Calculated properties

Task: estimate the r²SCAN result for Al2Ga4As5P (#8).
Answer: average electron effective mass 0.18 m0